When rhombohedral Ti<sub>2</sub>Ta<sub>2</sub>Ru<sub>2</sub>Co<sub>3</sub>Ni<sub>3</sub> (#160) is calculated with r2SCAN+rVV10 (remark: doubtful: it includes the strain energy of another functional's geometry), the formation energy is -0.2 eV/atom.